Calculated properties

Fe$_2$Ni$_3$ in C2/m / r2SCAN meta-GGA / ratio of the second-largest to the largest principal plasma energy: 1 / flat-surface solar absorptance: 33 % / visible light transmission (VLT) at 10 nm film thickness: 17 % / localized surface plasmon resonance quality factor −ε$_1$/ε$_2$ at 633 nm: 0.19 / optical reflectance for 633 nm light: 64 % / polarization-dependent reflectance difference (633 nm): 3 points
Hf3Si2 in P4/mbm / r²SCAN+rVV10 / ratio of the second-largest to the largest principal plasma energy: 0.81 / flat-surface solar absorptance: 48 % / visible light transmission (VLT) at 10 nm film thickness: 26 % / localized surface plasmon resonance quality factor −ε$_1$/ε$_2$ at 633 nm: 0.00 / optical reflectance for 633 nm light: 49 % / polarization-dependent reflectance difference (633 nm): 0 points
Hf2CuGe4 in Cmcm / r2SCAN meta-GGA / ratio of the second-largest to the largest principal plasma energy: 0.94 / flat-surface solar absorptance: 41 % / visible light transmission (VLT) at 10 nm film thickness: 19 % / localized surface plasmon resonance quality factor −ε$_1$/ε$_2$ at 633 nm: 0.00 / optical reflectance for 633 nm light: 58 % / polarization-dependent reflectance difference (633 nm): 1 points
HgSn$_2$As$_2$ in R$\bar{3}$m / r²SCAN+rVV10 / ratio of the second-largest to the largest principal plasma energy: 1 / flat-surface solar absorptance: 41 % / visible light transmission (VLT) at 10 nm film thickness: 12 % / localized surface plasmon resonance quality factor −ε$_1$/ε$_2$ at 633 nm: 0.00 / optical reflectance for 633 nm light: 50 % / polarization-dependent reflectance difference (633 nm): 1 points
Hf$_5$Al$_3$N in P6$_3$/mcm / r2SCAN meta-GGA / ratio of the second-largest to the largest principal plasma energy: 0.56 / flat-surface solar absorptance: 46 % / visible light transmission (VLT) at 10 nm film thickness: 25 % / localized surface plasmon resonance quality factor −ε$_1$/ε$_2$ at 633 nm: 0.01 / optical reflectance for 633 nm light: 57 % / polarization-dependent reflectance difference (633 nm): 6 points
TiNi$_6$Ga in P4/mmm / r2SCAN meta-GGA / ratio of the second-largest to the largest principal plasma energy: 1 / flat-surface solar absorptance: 35 % / visible light transmission (VLT) at 200 nm film thickness: 0.00 % / localized surface plasmon resonance quality factor −ε$_1$/ε$_2$ at 555 nm: 0.40 / optical reflectance for 555 nm light: 65 % / polarization-dependent reflectance difference (555 nm): 3 points
Fe$_3$Co$_4$Ge$_2$ in P$\bar{3}$m1 / r2SCAN meta-GGA / ratio of the second-largest to the largest principal plasma energy: 1 / flat-surface solar absorptance: 41 % / visible light transmission (VLT) at 10 nm film thickness: 21 % / localized surface plasmon resonance quality factor −ε$_1$/ε$_2$ at 633 nm: 0.00 / optical reflectance for 633 nm light: 55 % / polarization-dependent reflectance difference (633 nm): 2 points
L21 Pd$_2$MnSn / r2SCAN meta-GGA / ratio of the second-largest to the largest principal plasma energy: 1 / flat-surface solar absorptance: 38 % / visible light transmission (VLT) at 10 nm film thickness: 51 % / localized surface plasmon resonance quality factor −ε$_1$/ε$_2$ at 633 nm: 0.54 / optical reflectance for 633 nm light: 52 % / polarization-dependent reflectance difference (633 nm): 0 points